DFT results

[PBEsol] FeB-type HfSi in Pnma: N(E) within ~0.4 eV of EF = 0.276 states/eV per atom